First-principles data

With r2SCAN meta-GGA, we obtain for Pt2Si in I4/mmm (in tension along [001], other stresses relaxed) (remark: past the first instability in r2SCAN) a distance between the Pt-Pt neighbours that the load stretches most (at 32.5% tensile strain) of 3.948 Å, a distance between the Pt-Pt neighbours that the load stretches most (at 35% tensile strain) of 4.022 Å, a distance between the Pt-Pt neighbours that the load stretches most (at 37.5% tensile strain) of 4.097 Å, a distance between the Pt-Pt neighbours that the load stretches most (at 40% tensile strain) of 4.171 Å, a distance between the Pt-Pt neighbours that the load stretches most (at 42.5% tensile strain) of 4.246 Å and a distance between the Pt-Pt neighbours that the load stretches most (at 45% tensile strain) of 4.320 Å.
Calculations on a gallium atom occupying a silicon lattice site (Ga$_{\mathrm{Si}}$) in IrSi (iridium monosilicide) in Pnma, orthorhombic with PBEsol on r2SCAN geometries (remark: not checked against measurements) yield a solution energy (against bulk Ga and bulk Si) of 0.88 eV.
With RPBE//rev-vdW-DF2, we obtain for the dissociation of adsorbed O$_{2}$ into 2 O adatoms on Ru(0001) with PF$_{3}$ preadsorbed at 2.9 nm⁻² (surface cell area 1.02 nm²) (remark: an adsorbed state may be short-lived; the saddle is mainly another motion than the bond's breaking) an activation barrier from the adsorbed reactant of 0.20 eV.
Calculations on the reaction Si-O + HF → Si-F + H-O of one molecule with one Si-O bond in amorphous Y2Si2O7 (at one 1.61 Å bond picked for a low transition state, with the attacked Si bonded to 4 O, and the leaving O to 1 Si and 2 Y at angles of 88° and 141° to the bond, in the product) with r2SCAN+rVV10 (remark: a learned potential made the glass; other bonds change too; the molecule splits at another bond first; the attacked bond doesn't fully break) yield a Bader charge of the attacked Si of 3.25 e, a Bader charge of the leaving O of -1.49 e, a Bader charge of the molecule's F of -0.85 e and a Bader charge of the transferred H of 0.68 e.